DFT results

Q: What does rSCAN give for NaRhS2 (P-3m1) (remark: doubtful: it includes the strain energy of another functional's geometry)?
A: The formation energy per atom is -0.9 eV atom⁻¹.